First-principles data

Formula, System, Functional, Remark, Result
calcium-doped wurtzite ZnO (4.17% of cation sites), "0 GPa, Zn46Ca2O48 quasirandom supercell, single configuration, one polar domain", r2SCAN+rVV10, not checked against measurements, elastic constant C11 205 GPa; elastic constant C12 131 GPa; elastic constant C13 117 GPa; elastic constant C33 205 GPa; elastic constant C44 36 GPa
"Al0.75Sc0.25N (wurtzite), Zr content 12.5% of cation sites, compensating cation vacancies 4.17% of cation sites", "0 GPa, Al28Sc12Zr6N48 quasirandom supercell, single configuration, one polar domain", LDA, not checked against measurements, elastic constant C11 279 GPa; elastic constant C12 166 GPa; elastic constant C13 132 GPa; elastic constant C33 179 GPa; elastic constant C44 108 GPa
"Li-substituted wurtzite Zn0.67Mg0.33O, 4.17% on cation sites, with 2.08% of O sites vacant to compensate", "0 GPa, Zn30Mg16Li2O47 quasirandom supercell, single configuration, one polar domain", GGA-PBEsol, not checked against measurements, elastic constant C11 182 GPa; elastic constant C12 106 GPa; elastic constant C13 94 GPa; elastic constant C33 169 GPa; elastic constant C44 39 GPa
orthorhombic Pca2_1 Hf0.5Zr0.5O2 with Al and Ti on 12.5% and 6.25% of the cation sites and compensating V_O on 3.12% of the O sites, "zero stress, single Hf13Zr13Al4Ti2O62 SQS, single domain, axis 1 ∥ long axis, axis 3 ∥ P (fluorite reference)", HSE06, not checked against measurements; the polar phase is strongly distorted; a more distorted form of the stress-free polar phase is lower, elastic constant C11 178 GPa; elastic constant C22 316 GPa; elastic constant C33 273 GPa; elastic constant C23 95 GPa; elastic constant C13 -1 GPa; elastic constant C12 79 GPa
orthorhombic Pca2_1 Hf0.5Zr0.5O2 with Al and Ga on 6.25% and 6.25% of the cation sites and compensating V_O on 3.12% of the O sites, "zero stress, single Hf14Zr14Al2Ga2O62 SQS, single domain, axis 1 ∥ long axis, axis 3 ∥ P (fluorite reference)", LDA, not checked against measurements, elastic constant C11 333 GPa; elastic constant C22 370 GPa; elastic constant C33 366 GPa; elastic constant C23 132 GPa; elastic constant C13 105 GPa; elastic constant C12 136 GPa
"Pca2₁ Hf0.5Zr0.5O2 with 3.12% Mg on cation sites, compensated by vacancies on 1.56% of O sites", "zero stress, single Zr16Hf15MgO63 SQS, single domain, axis 1 ∥ long axis, axis 3 ∥ P (fluorite reference)", r2SCAN+rVV10, not checked against measurements, elastic constant C11 374 GPa; elastic constant C22 390 GPa; elastic constant C33 390 GPa; elastic constant C23 129 GPa; elastic constant C13 113 GPa; elastic constant C12 145 GPa
magnesium-doped wurtzite ZnO (66.7% of cation sites), "(0001)-oriented film at -2% biaxial strain, single Mg32Zn16O48 special quasirandom structure, monodomain", r²SCAN, not checked against measurements, elastic constant C11 215 GPa; elastic constant C12 121 GPa; elastic constant C13 102 GPa; elastic constant C33 216 GPa; elastic constant C44 44 GPa
wurtzite AlN co-doped with Zn (16.7% of cation sites) and Si (16.7% of cation sites), "(0001)-oriented film at 0% biaxial strain, single Al32Zn8Si8N48 special quasirandom structure, monodomain", r2SCAN+rVV10, not checked against measurements, elastic constant C11 386 GPa; elastic constant C12 137 GPa; elastic constant C13 107 GPa; elastic constant C33 389 GPa; elastic constant C44 110 GPa
"Pca2₁ Hf0.5Zr0.5O2 with 3.12% Cd on cation sites, compensated by vacancies on 1.56% of O sites", "zero stress, single Zr16Hf15CdO63 SQS, single domain, axis 1 ∥ long axis, axis 3 ∥ P (fluorite reference)", HSE06, not checked against measurements, elastic constant C11 354 GPa; elastic constant C22 395 GPa; elastic constant C33 396 GPa; elastic constant C23 131 GPa; elastic constant C13 107 GPa; elastic constant C12 138 GPa
"Pca2₁ ZrO2 with 3.12% Ca on cation sites, compensated by vacancies on 1.56% of O sites", "coherently strained (001) film, +3% biaxial, disorder represented by one Zr31CaO63 quasirandom cell, single ferroelectric domain, 1-axis long, 3-axis parallel to the fluorite-referenced polarization", r2SCAN+rVV10, not checked against measurements, elastic constant C11 161 GPa; elastic constant C22 324 GPa; elastic constant C33 320 GPa; elastic constant C23 96 GPa; elastic constant C13 48 GPa; elastic constant C12 27 GPa
"titanium-doped HfO2 in the polar Pca2_1 phase, Ti on 6.25% of cation sites", "coherently strained (001) film, -2% biaxial, disorder represented by one Hf30Ti2O64 quasirandom cell, single ferroelectric domain, 1-axis long, 3-axis parallel to the fluorite-referenced polarization", GGA-PBEsol, not checked against measurements, elastic constant C11 455 GPa; elastic constant C22 405 GPa; elastic constant C33 418 GPa; elastic constant C23 150 GPa; elastic constant C13 140 GPa; elastic constant C12 197 GPa
wurtzite AlN co-doped with Zn (12.5% of cation sites) and Zr (12.5% of cation sites), "0 GPa, Al36Zn6Zr6N48 quasirandom supercell, single configuration, one polar domain", r²SCAN, not checked against measurements, elastic constant C11 336 GPa; elastic constant C12 143 GPa; elastic constant C13 118 GPa; elastic constant C33 276 GPa; elastic constant C44 100 GPa